Compound; Space group; Method; Electron effective mass [electron masses]
LuSc3O6; R3, no. 146; r2SCAN; 1.99